DFT results

## SrNiPtGa₂ (P4/nmm, No. 129)
r2SCAN results
ħω_p: 4.73 eV
r.m.s. Fermi speed: 5.68 ×10⁵ m/s
ρλ: 12.9 ×10⁻¹⁶ Ω m²
min. plasma freq.: 3.28 eV
max. plasma freq.: 5.30 eV
ρλ product along the best axis: 10.0 ×10⁻¹⁶ Ω m²

## BaCa2Zn2 (Cmmm)
r2SCAN results
ħω_p: 3.87 eV
r.m.s. Fermi speed: 4.93 ×10⁵ m/s
ρλ: 17.1 ×10⁻¹⁶ Ω m²
min. plasma freq.: 2.53 eV
max. plasma freq.: 4.56 eV
ρλ product along the best axis: 12.7 ×10⁻¹⁶ Ω m²

## Nb₄MoRh₅ (Pmmm, No. 47)
r2SCAN results
ħω_p: 6.55 eV
r.m.s. Fermi speed: 5.61 ×10⁵ m/s
ρλ: 6.86 ×10⁻¹⁶ Ω m²
min. plasma freq.: 5.68 eV
max. plasma freq.: 7.06 eV
ρλ product along the best axis: 6.00 ×10⁻¹⁶ Ω m²

## BaPd3Ag9 (C2/m)
r2SCAN results
ħω_p: 4.60 eV
r.m.s. Fermi speed: 7.14 ×10⁵ m/s
ρλ: 17.6 ×10⁻¹⁶ Ω m²
min. plasma freq.: 4.47 eV
max. plasma freq.: 4.84 eV
ρλ product along the best axis: 15.7 ×10⁻¹⁶ Ω m²

## Nb₄SiC₃ MAX phase
r2SCAN results
ħω_p: 4.25 eV
r.m.s. Fermi speed: 4.50 ×10⁵ m/s
ρλ: 13.0 ×10⁻¹⁶ Ω m²
min. plasma freq.: 3.76 eV
max. plasma freq.: 5.08 eV
ρλ product along the best axis: 9.93 ×10⁻¹⁶ Ω m²

## Ti2S3 (R-3)
r2SCAN results
ħω_p: 2.64 eV
r.m.s. Fermi speed: 2.85 ×10⁵ m/s
ρλ: 21.0 ×10⁻¹⁶ Ω m²
min. plasma freq.: 1.27 eV
max. plasma freq.: 3.11 eV
ρλ product along the best axis: 15.5 ×10⁻¹⁶ Ω m²

## TaWMo₂ (Immm, No. 71)
r2SCAN results
ħω_p: 6.89 eV
r.m.s. Fermi speed: 8.96 ×10⁵ m/s
ρλ: 9.75 ×10⁻¹⁶ Ω m²
min. plasma freq.: 6.59 eV
max. plasma freq.: 7.12 eV
ρλ product along the best axis: 9.01 ×10⁻¹⁶ Ω m²

## Ni9InGe2 (P4/mmm)
r2SCAN results
ħω_p: 2.37 eV
r.m.s. Fermi speed: 1.83 ×10⁵ m/s
ρλ: 20.1 ×10⁻¹⁶ Ω m²
min. plasma freq.: 2.01 eV
max. plasma freq.: 2.54 eV
ρλ product along the best axis: 17.7 ×10⁻¹⁶ Ω m²

## Ti5S2 (C2/c)
r2SCAN results
ħω_p: 2.06 eV
r.m.s. Fermi speed: 1.79 ×10⁵ m/s
ρλ: 22.6 ×10⁻¹⁶ Ω m²
min. plasma freq.: 1.58 eV
max. plasma freq.: 2.42 eV
ρλ product along the best axis: 16.8 ×10⁻¹⁶ Ω m²

## Ti2GaAl5 (Pbam)
r2SCAN results
ħω_p: 5.12 eV
r.m.s. Fermi speed: 5.42 ×10⁵ m/s
ρλ: 11.3 ×10⁻¹⁶ Ω m²
min. plasma freq.: 4.77 eV
max. plasma freq.: 5.37 eV
ρλ product along the best axis: 10.9 ×10⁻¹⁶ Ω m²

## Ba₂ScO₄ (I4/mmm, No. 139)
r2SCAN results
ħω_p: 1.41 eV
r.m.s. Fermi speed: 1.46 ×10⁵ m/s
ρλ: 38.9 ×10⁻¹⁶ Ω m²
min. plasma freq.: 1.22 eV
max. plasma freq.: 1.74 eV
ρλ product along the best axis: 26.5 ×10⁻¹⁶ Ω m²

## YNiGa₂ (Cmmm, No. 65)
r2SCAN results
ħω_p: 4.95 eV
r.m.s. Fermi speed: 6.06 ×10⁵ m/s
ρλ: 12.5 ×10⁻¹⁶ Ω m²
min. plasma freq.: 2.36 eV
max. plasma freq.: 5.99 eV
ρλ product along the best axis: 8.42 ×10⁻¹⁶ Ω m²

## PdGaAl (F4̄3m, No. 216)
r2SCAN results
ħω_p: 8.74 eV
r.m.s. Fermi speed: 11.9 ×10⁵ m/s
ρλ: 7.81 ×10⁻¹⁶ Ω m²

## CuSc₆S₄ (Cmcm, No. 63)
r2SCAN results
ħω_p: 2.49 eV
r.m.s. Fermi speed: 2.96 ×10⁵ m/s
ρλ: 25.6 ×10⁻¹⁶ Ω m²
min. plasma freq.: 1.88 eV
max. plasma freq.: 2.99 eV
ρλ product along the best axis: 18.9 ×10⁻¹⁶ Ω m²

## SrNiRhSn₂ (P4/nmm, No. 129)
r2SCAN results
ħω_p: 3.92 eV
r.m.s. Fermi speed: 5.42 ×10⁵ m/s
ρλ: 18.2 ×10⁻¹⁶ Ω m²
min. plasma freq.: 3.36 eV
max. plasma freq.: 4.17 eV
ρλ product along the best axis: 15.5 ×10⁻¹⁶ Ω m²

## Y₂RuGa₂ (C2/m, No. 12)
r2SCAN results
ħω_p: 2.40 eV
r.m.s. Fermi speed: 2.69 ×10⁵ m/s
ρλ: 24.6 ×10⁻¹⁶ Ω m²
min. plasma freq.: 2.21 eV
max. plasma freq.: 2.64 eV
ρλ product along the best axis: 22.7 ×10⁻¹⁶ Ω m²

## UCoGa (P-62m)
r2SCAN results
ħω_p: 2.55 eV
r.m.s. Fermi speed: 2.49 ×10⁵ m/s
ρλ: 22.9 ×10⁻¹⁶ Ω m²
min. plasma freq.: 2.13 eV
max. plasma freq.: 3.22 eV
ρλ product along the best axis: 14.8 ×10⁻¹⁶ Ω m²

## Zr₂MnFe (P4/mmm, No. 123)
r2SCAN results
ħω_p: 5.27 eV
r.m.s. Fermi speed: 4.49 ×10⁵ m/s
ρλ: 8.55 ×10⁻¹⁶ Ω m²
min. plasma freq.: 5.11 eV
max. plasma freq.: 5.35 eV
ρλ product along the best axis: 8.01 ×10⁻¹⁶ Ω m²

## Ba₄SrGa₅Sn (P6̄m2, No. 187)
r2SCAN results
ħω_p: 2.50 eV
r.m.s. Fermi speed: 5.34 ×10⁵ m/s
ρλ: 47.3 ×10⁻¹⁶ Ω m²
min. plasma freq.: 1.87 eV
max. plasma freq.: 2.76 eV
ρλ product along the best axis: 43.3 ×10⁻¹⁶ Ω m²

## SrCa₂Zn₂ (Cmmm, No. 65)
r2SCAN results
ħω_p: 4.25 eV
r.m.s. Fermi speed: 5.27 ×10⁵ m/s
ρλ: 15.5 ×10⁻¹⁶ Ω m²
min. plasma freq.: 2.88 eV
max. plasma freq.: 5.23 eV
ρλ product along the best axis: 10.7 ×10⁻¹⁶ Ω m²

## Ta₂MoCo₉ (P4/mmm, No. 123)
r2SCAN results
ħω_p: 3.41 eV
r.m.s. Fermi speed: 3.24 ×10⁵ m/s
ρλ: 16.4 ×10⁻¹⁶ Ω m²
min. plasma freq.: 3.00 eV
max. plasma freq.: 3.60 eV
ρλ product along the best axis: 14.4 ×10⁻¹⁶ Ω m²

## Ni₃RhCu (P2₁/m, No. 11)
r2SCAN results
ħω_p: 4.24 eV
r.m.s. Fermi speed: 2.90 ×10⁵ m/s
ρλ: 10.9 ×10⁻¹⁶ Ω m²
min. plasma freq.: 4.08 eV
max. plasma freq.: 4.40 eV
ρλ product along the best axis: 9.68 ×10⁻¹⁶ Ω m²

## Na₂PdH₂ (I4/mmm, No. 139)
r2SCAN results
ħω_p: 1.69 eV
r.m.s. Fermi speed: 4.69 ×10⁵ m/s
ρλ: 85.1 ×10⁻¹⁶ Ω m²
min. plasma freq.: 0.55 eV
max. plasma freq.: 2.04 eV
ρλ product along the best axis: 59.4 ×10⁻¹⁶ Ω m²

## Sc4TiPt5 (P4/mmm)
r2SCAN results
ħω_p: 5.38 eV
r.m.s. Fermi speed: 5.09 ×10⁵ m/s
ρλ: 9.35 ×10⁻¹⁶ Ω m²
min. plasma freq.: 3.55 eV
max. plasma freq.: 6.10 eV
ρλ product along the best axis: 7.63 ×10⁻¹⁶ Ω m²

## La4SbTe3 (Cmmm)
r²SCAN+rVV10 results
ħω_p: 4.15 eV
r.m.s. Fermi speed: 6.36 ×10⁵ m/s
ρλ: 18.9 ×10⁻¹⁶ Ω m²
min. plasma freq.: 4.09 eV
max. plasma freq.: 4.21 eV
ρλ product along the best axis: 18.6 ×10⁻¹⁶ Ω m²

## La₃Cu₄Sn₄ (Immm, No. 71)
r2SCAN results
ħω_p: 2.77 eV
r.m.s. Fermi speed: 5.28 ×10⁵ m/s
ρλ: 35.2 ×10⁻¹⁶ Ω m²
min. plasma freq.: 2.39 eV
max. plasma freq.: 3.38 eV
ρλ product along the best axis: 24.4 ×10⁻¹⁶ Ω m²

## PrRu₂B₂ (Fddd, No. 70)
r2SCAN results
ħω_p: 2.84 eV
r.m.s. Fermi speed: 3.33 ×10⁵ m/s
ρλ: 23.0 ×10⁻¹⁶ Ω m²
min. plasma freq.: 2.12 eV
max. plasma freq.: 3.19 eV
ρλ product along the best axis: 20.1 ×10⁻¹⁶ Ω m²

## PdPt2Sn4 (C2/m)
r2SCAN results
ħω_p: 5.35 eV
r.m.s. Fermi speed: 7.83 ×10⁵ m/s
ρλ: 14.2 ×10⁻¹⁶ Ω m²
min. plasma freq.: 4.05 eV
max. plasma freq.: 6.23 eV
ρλ product along the best axis: 11.1 ×10⁻¹⁶ Ω m²

## Zr₃NiPtAuAl₃ (P6̄, No. 174)
r2SCAN results
ħω_p: 2.65 eV
r.m.s. Fermi speed: 3.29 ×10⁵ m/s
ρλ: 24.7 ×10⁻¹⁶ Ω m²
min. plasma freq.: 1.68 eV
max. plasma freq.: 3.93 eV
ρλ product along the best axis: 11.4 ×10⁻¹⁶ Ω m²

## HfZnGaAl (Pmmm, No. 47)
r2SCAN results
ħω_p: 6.02 eV
r.m.s. Fermi speed: 10.0 ×10⁵ m/s
ρλ: 14.4 ×10⁻¹⁶ Ω m²
min. plasma freq.: 5.92 eV
max. plasma freq.: 6.20 eV
ρλ product along the best axis: 13.9 ×10⁻¹⁶ Ω m²

## V2Mo3Cr (Cmmm)
r2SCAN results
ħω_p: 6.87 eV
r.m.s. Fermi speed: 6.96 ×10⁵ m/s
ρλ: 7.67 ×10⁻¹⁶ Ω m²
min. plasma freq.: 6.67 eV
max. plasma freq.: 7.18 eV
ρλ product along the best axis: 7.18 ×10⁻¹⁶ Ω m²

## SrGa₂ (strontium digallide) (Imma, No. 74)
r2SCAN results
ħω_p: 2.66 eV
r.m.s. Fermi speed: 6.21 ×10⁵ m/s
ρλ: 45.8 ×10⁻¹⁶ Ω m²
min. plasma freq.: 2.27 eV
max. plasma freq.: 3.22 eV
ρλ product along the best axis: 32.5 ×10⁻¹⁶ Ω m²